Simulation summary

hexagonal GeNi2Sc2Si [P-6m2] was studied in PET-OMat-S (machine-learned potential), where its bulk modulus B equals 118 GPa.
Within GGA-PBEsol, cubic MoNbTa2 [Fm-3m] is found to have a bulk modulus B of 219 GPa.
HgCd2STe2 [C2] was studied in r²SCAN, where its bulk modulus B equals 38 GPa.
hexagonal Ag2Al3Y [P6/mmm] was studied in GGA-PBEsol, where its bulk modulus B equals 99 GPa.